Computed values

| formula | system | method | remark | result |
|---|---|---|---|---|
| V_O near the a-La2O3/a-SiO2 interface | 5.9 Å into the amorphous SiO2 from interface 1, total charge 0, reaction: Si-Si + HF → Si-F + H-Si | RPBE | one path at one site in one model; an end point may not be fully relaxed; not checked against measurements | energy of the initial state relative to the neutral site alone and HF in the gas 0.08 eV; energy of the transition state relative to the neutral site alone and HF in the gas 1.05 eV; energy of the final state relative to the neutral site alone and HF in the gas -1.49 eV |
| V_O defect in the vicinity of the interface between HfO2/SiO2 and Si0.75Ge0.25(001) coherently strained to Si | 0.7 Å into the amorphous SiO2 from interface 1, the upper (001) face of Si0.75Ge0.25 against SiO2, total charge 0, reaction: Si-Si + HF → Si-F + H-Si | RPBE | one path at one site in one model; not checked against measurements | energy of the initial state relative to the neutral site alone and HF in the gas 0.14 eV; energy of the transition state relative to the neutral site alone and HF in the gas 1.29 eV |
| a regular Si-O bond near the interface of HfSiO4 on Si(001) | 0.1 Å into the Si from interface 1, the upper (001) face of Si against HfSiO4, total charge 0, reaction: Si-O + HF → Si-F + H-O | HISS | one path at one site in one model; an end point may not be fully relaxed; not checked against measurements | energy of the initial state relative to the neutral site alone and HF in the gas -0.24 eV; energy of the final state relative to the neutral site alone and HF in the gas 1.35 eV |
| oxygen vacancy near the interface of nitridation-treated SiO2 on the polar surfaces of 4H-SiC | 5.6 Å into the amorphous SiO2 from interface 1, the Si face, (0001), of 4H-SiC against nitrided SiO2, total charge 0, reaction: Si-Si + HF → Si-F + H-Si | DFT-r2SCAN | one path at one site in one model; may include a change elsewhere in the stack; not checked against measurements | energy of the initial state relative to the neutral site alone and HF in the gas -0.37 eV; energy of the final state relative to the neutral site alone and HF in the gas -3.03 eV |
| regular Si-O bond in the near-interface region of SiO2 on the (001) surface of Si0.5Ge0.5 strained to Si | 0.8 Å into the amorphous SiO2 from interface 1, total charge 0, reaction: Si-O + HF → Si-F + H-O | HISS | one path at one site in one model; an end point may not be fully relaxed; not checked against measurements | energy of the initial state relative to the neutral site alone and HF in the gas -0.06 eV; energy of the transition state relative to the neutral site alone and HF in the gas 1.70 eV; energy of the final state relative to the neutral site alone and HF in the gas 1.29 eV |